Compound; Space group; Case; Method; Cell parameter a [Å]; Lattice parameter c [Å]; ρ [g cm⁻³]; Average distance from each atom to its closest neighbor [Å]; Shortest Ba–neighbor distance in the first coordination shell [Å]; Maximum first-shell bond length around barium [Å]
Ba3Lu4O9; R32; +1% biaxial strain in the (0001) plane; r²SCAN; 6.059; 24.77; 7.944; 2.279; 2.725; 2.832